First-principles data

crystal; space group; case; method; remark; result
4H-silicon carbide; -; vanadium atom occupying a Si lattice site, 4H, Si(k) site, q = +1, defect concentration 1×10²⁰ cm⁻³, free-carrier scattering neglected, directionally averaged; PBEsol (partly with r2SCAN force constants) + T-matrix and Boltzmann transport; "the same calculation in r2SCAN missed its lab check on dopants that give free carriers; the defect's scattering is probably a little low; from a small supercell, whose images affect the defect strongly"; "lattice thermal conductivity at 300 K (free paths limited by boundaries to 20 nm) 25.3 W/(m K); lattice thermal conductivity at 300 K (free paths limited by boundaries to 100 nm) 56.3 W/(m K); lattice thermal conductivity at 300 K (free paths limited by boundaries to 1000 nm) 115 W/(m K)"
Ta2N; P-31m; dissolved Mo, rich limits set by the pure elements or spontaneous vacancies, ignoring other compounds; r²SCAN; "not checked against measurements; a lower, disordered structure isn't counted; this route is in doubt"; "equilibrium activation energy of diffusion as an interstitial, from its most stable site (Ta-rich) 8.19 eV; equilibrium activation energy of diffusion as an interstitial, from its most stable site (N-rich) 9.74 eV"
OH-terminated amorphous SiO2 (4.1 OH nm⁻²); -; "C atom (in C3H10N, which has no bond to the surface; bonded to 2 H, N and C) of reacted HNEtMe (turned into C3H10N (with H from the slab, with no bond to the surface)), θ = 0.69 nm⁻²"; PBEsol ΔSCF on r2SCAN+rVV10 geometries; "not checked against measurements; one small patch, and a learned potential made the glass; the surface is metastable, as it has a lower form; other products may be lower"; core-level C 1s binding-energy shift (relative to C bonded to 2 H, N and C in gaseous HNEtMe) 0.68 eV
H-decorated O vacancy near the interface of amorphous SiO2 on amorphous InGaZnO4 (interface model 2); -; 3.4 Å from interface 2 on the amorphous InGaZnO4 side; HSE; "one site in one model; the passivant doesn't stay bonded at the defect; includes a wider rearrangement of the stack; not checked against measurements"; binding energy (positive if bound) relative to interstitial H 5.0 Å into the amorphous InGaZnO4 (Fermi level at the CBM of amorphous InGaZnO4) 0.56 eV
gas-phase ion-pair formation e⁻ + SnCl4(SMe2) → SnCl4⁻ + Me2S⁺ + e⁻; -; -; PBE0-D3(BJ)//ωB97X-D3(BJ); not checked against measurements; thermochemical threshold energy at 0 K 6.50 eV
InSb (indium(III) antimonide); F-43m; extrinsic stacking fault (ESF) on (111); LDA on r2SCAN geometries; -; step in an electron's potential energy across the fault (going towards the cation face) -0.006 eV
gas-phase reaction AsH2Cl → AsH + HCl; -; -; transition-state theory on ωB97M(2)//PBE0-D3(BJ); "not checked against measurements; the products need a change of spin"; "log10 of the high-pressure rate constant in s⁻¹ (200 °C) -12.5; log10 of the high-pressure rate constant in s⁻¹ (300 °C) -7.9; log10 of the high-pressure rate constant in s⁻¹ (400 °C) -4.6"
O interstitial in amorphous Ga2O3; -; site that forms a peroxide in charge state 0, with O–Ga bond lengths of 1.88 and 2.15 Å for one O and 1.98 and 2.08 Å for the other, EF at the CBM, referenced to ½O2; HSE; "a learned potential made the glass; not checked against measurements, and a related check on crystals missed; one site in one model"; "formation energy (charge 0) 0.98 eV; formation energy (charge -2) -2.54 eV"
amorphous Si3N4 with 4.3 NH2 and 4.3 NH per nm²; -; "MoCl5 adsorbed on a full inhibitor layer of acetic acid (bound by AcOH + NH2* → C2H3O2* + NH3; 4.3 per nm²), less one molecule per cell,, 1.16 nm² cell"; r2SCAN+rVV10; "one patch of a glass that a learned potential made; the slab has a lower form"; "shortest distance from the molecule's Cl to the surface's H 2.49 Å; shortest distance from the molecule's Mo to an inhibitor's O 2.12 Å; height of the precursor's Mo above the undisturbed layer's top heavy atom 0.5 Å; net Bader charge of the adsorbed molecule -0.15 e"
Ru(0001) with 8.9 F per nm² on its terrace; -; etch step *RuO + *F → RuOF(g) (the Ru is an adatom, and takes F from the terrace), 1.01 nm² cell; RPBE//r2SCAN+rVV10; "not checked against measurements; a structure isn't fully relaxed; its electronic state is in doubt; the open-shell product is less sure"; overall barrier (largest rise from any state to a later one, desorption included) 3.20 eV
amorphous HfO2 surface with an OH density of 6.7 nm⁻²; -; "reaction O-H* + Ru(tmm)(CO)3 → O-Ru(CO)3(tmm·H)* (Ru(tmm)(CO)3 = tricarbonyl(trimethylenemethane)ruthenium) at a full inhibitor layer of acetylacetone (enol) (bound by Hacac + OH* → C5H7O2* + H2O; 3.3 per nm²), supercell area 1.19 nm², p_gas = 10 Pa"; transition-state theory on r2SCAN+rVV10; "not checked against measurements; a higher saddle may lie on the way; a surface atom is drawn up, over an unknown barrier; an unconfirmed saddle; one patch of a glass that a learned potential made; the product can fall back, so it assumes a further step that takes 1 s; with estimated vibrations"; "log10 of the net rate per site in s⁻¹, ignoring competing reactions (150 °C) -39.1; log10 of the net rate per site in s⁻¹, ignoring competing reactions (250 °C) -34.4; log10 of the net rate per site in s⁻¹, ignoring competing reactions (350 °C) -31.2"
a-SiBCN (8 at.% H, Si28B24N54C8H10 supercell); -; reaction Si-C + H2 → Si-H + H-C of one molecule with one Si-C bond, at one 1.82 Å bond picked for a low transition state, with the attacked Si bonded to 3 N and 1 C, and the leaving C to 1 B and 2 Si at angles of 106° and 133° to the bond, with the molecule beside it, before it reacts; r2SCAN+rVV10; "the glass is a bond-switching model; other bonds change too"; "distance from the attacked Si to the leaving C 1.82 Å; distance from the attacked Si to the molecule's attacking H 4.60 Å; distance from the molecule's attacking H to the transferred H 0.75 Å; distance from the leaving C to the transferred H 3.71 Å"
a-InGaZnO4; -; "In atom (bonded to 6 O; 3.94 Å from the defect) at an O vacancy holding one H (charge +1; as H on metal; the missing O was bonded to 1 In and 3 Zn; nearest metals Zn at 1.9 Å, Zn at 2.0 Å, In at 2.0 Å, Zn at 2.8 Å and Zn at 3.3 Å)"; HSE06 on r2SCAN geometries; "such values missed their lab check, which had only other elements; a learned potential made the glass; includes a lasting rearrangement of the glass"; quadrupole coupling C_Q of ¹¹⁵In -108 MHz
TiN(111)/orthorhombic Hf0.5Zr0.5O2/TiN(111) heterostructure with one O atom replaced by F; -; orthorhombic Hf0.5Zr0.5O2 side of interface 2, 8.6 Å from the outer electrode plane, site with 2 Hf and 1 Zr nearest neighbors, sheet density 6.3×10¹³ cm⁻²; LAK; one site in one model; "number of Bader electrons that the electrode gains from the defect -0.01; Bader charge of the F atom -0.83 e"
tetragonal (P42/nmc) Hf0.5Zr0.5O2 with Gd on 6.25% of the cation sites and compensating vacancies on 1.56% of the O sites; -; clamped to the polar phase's (111) plane at +1% biaxial strain, in its own lowest orientation, one quasi-random Hf15Zr15Gd2O63 cell; GGA-PBEsol; "the same calculation in r2SCAN+rVV10 missed its lab check; the tetragonal cell is distorted, and is tetragonal only on average"; "mean static permittivity (at fixed strain) 39.6; static permittivity normal to the film (at fixed strain, with its fourfold axis at about 55° to the film's normal) 35.7; lowest principal static permittivity (at fixed strain) 21.2; middle principal static permittivity (at fixed strain) 45.1; highest principal static permittivity (at fixed strain) 52.4"
wet chemical oxidation of the Ge-Si bond in SiGe (cluster model Ge(GeH3)2(OH)-SiH3) by aqueous H2O2; -; microsolvated by 3 additional H2O, c(etchant) = 1 mol/L, oxidation in multiple steps; PBE0-D3(BJ)/SMD//B3LYP-D4; "this method missed its lab check; the change with temperature is unreliable; ωB97M-V's barriers for Ge and SiGe are far above those from measured etch rates"; log10 of the Eyring rate per bond in s⁻¹ (80 °C, 1 mol/L of etchant) -1.5
CH3NC(CH3)NC on Al/Rh-terminated RhAl(110); -; -; r2SCAN+rVV10//rev-vdW-DF2; the same calculation in rev-vdW-DF2 missed its lab check; formation energy (against CH4(g), NH3(g) and H2(g)) 5.33 eV
C (carbon); Fd-3m; substitutional Ga dopant (Ga_{C}); DD-RSH-CAM; this method missed its lab check on levels; emission width at 300 K (electron capture at charge 0) 0.40 eV
F_Al defect in the first atomic plane of the Al-terminated (001) facet of θ-CuAl2; -; relaxed F position: off-site; RPBE on rescaled rev-vdW-DF2 geometries; "the same calculation in rev-vdW-DF2 missed its lab check on pure metals; metastable, as the impurity lies lower away from the site"; "substitution energy (F taken from gaseous HF minus ½ H2, Al returned to solid Al) -1.16 eV; segregation energy (from the like site 4.7 Å deep, negative if this site is favored) -1.74 eV"
α-Al2O3(0001) (hydroxylated, bridging OH: 15.3 nm⁻²); -; "band of the bend of OH bonded to two Al (mixed with the bend of OH bonded to two Al and Hf; the 2nd highest in wavenumber of 4 such; 2 modes per cell) at the reacting site after the step O-H* + O-HfCl3* → (O)2HfCl2* + HCl (earlier: HfCl4 binds at O-H and loses Cl as HCl), cell covering 1.4 square nanometres"; GGA-PBEsol; "such values missed their lab check in r2SCAN+rVV10; the product may have lower forms"; harmonic wavenumber (intensity-weighted mean) 908 cm-1
Gd-Ta co-doped m-ZrO2 (P21/c), 3.12 cat% Gd and 3.12 cat% Ta; -; fully relaxed Zr30GdTaO64 supercell, one special quasi-random structure; r2SCAN+rVV10; -; "mean static permittivity (at fixed strain) 20.1; lowest principal static permittivity (at fixed strain) 16.2; middle principal static permittivity (at fixed strain) 21.1; highest principal static permittivity (at fixed strain) 22.9"
rutile TiO2 with 2 Al for Ti and 1 O vacancy in 8 formula units; -; lowest arrangement found, (101) film at -2% biaxial strain, space group P1; DD-PBE0 on r2SCAN+rVV10 geometries; not checked against measurements; calculated band gap 3.81 eV
Ga-doped 3C-SiC (F-43m) with 3.12% of the C sites substituted (1.5×10²¹ cm⁻³); -; neutral dopants in a periodic supercell, undoped r2SCAN lattice parameters; r²SCAN; not checked against measurements; "mean linear lattice strain if the cell were freed 0.849 %; linear lattice strain per dopant density 5.61 Å³; calculated change in the band gap from the dopants' lattice strain alone 0.017 eV"
In–P oxidation reaction between HO2⁻ and the In(OH)2(H2O)–PH2 molecular cluster model of InP in aqueous solution; -; microsolvated by 3 additional H2O, c(etchant) = 1 mol/L, oxidation in multiple steps; PBE0-D3(BJ)/SMD//B3LYP-D4; "this method missed its lab check; the change with temperature is unreliable; B3LYP-D4 and ωB97M-V disagree, so the saddle may be misplaced; the metal has fewer neighbors than in many solids, so may react far more easily than its film; the metal may hold too few waters; ωB97M-V's barriers on metals are below measured ones"; log10 of the Eyring rate per bond in s⁻¹ (80 °C, 1 mol/L of etchant) -0.8